- ZnZr2Sn (space group I4/mmm): r2SCAN meta-GGA formation energy from the elements -0.4 eV/atom
- monoclinic La₆AsP₃Se₂ (space group No. 5): DFT (PBEsol) formation energy from the elements -1.8 eV/atom
- monoclinic K₂HgBr₂Cl₂ (space group No. 12): r2SCAN meta-GGA formation energy from the elements -1.5 eV/atom
- MgCdSSe (space group R3m): DFT-LDA formation energy from the elements -1.0 eV/atom
- tetragonal Ta₃RuCd₂ (space group No. 123): r2SCAN meta-GGA formation energy from the elements 0.1 eV/atom
- rhombohedral aluminium trichloride (space group No. 167): HSE06 hybrid DFT formation energy from the elements -1.5 eV/atom; vs measured: AlCl3 (C2/m): formation enthalpy -695.8 kJ/mol (298 K)
- orthorhombic Hf₂CuNi (space group No. 38): SevenNet-0 (machine-learned potential) formation energy from the elements -0.3 eV/atom
- trigonal Zr₂CN₄ (space group No. 164): PET-MAD-S 1.6 (machine-learned potential) formation energy from the elements -1.3 eV/atom
- B4Se4ClF3 (space group Amm2): SevenNet-l3i5+D3(BJ) (machine-learned potential) formation energy from the elements -1.0 eV/atom
- tetragonal Zn₂PdNi (space group No. 123): vdW-DF2 formation energy from the elements -0.3 eV/atom
- Ag2Ge2Si2As5P (space group P1): optB86b-vdW (remark: doubtful: it includes the strain energy of another functional's geometry) formation energy from the elements 0.1 eV/atom
- orthorhombic TiCu₂ (space group No. 63): HSE06 hybrid DFT formation energy from the elements -0.1 eV/atom
- CdHgS2 (space group I-42d): PET-MAD-S 1.6 (machine-learned potential) formation energy from the elements -0.5 eV/atom
- trigonal MgSb₂C₂ (space group No. 164): revTPSS (remark: doubtful: it includes the strain energy of another functional's geometry) formation energy from the elements 0.5 eV/atom
- monoclinic CuInZrSe₃ (space group No. 11): SCAN+rVV10 formation energy from the elements -0.9 eV/atom
- tetragonal TaVMn₄Ga₂ (space group No. 139): PET-OMat-S (machine-learned potential) formation energy from the elements -0.2 eV/atom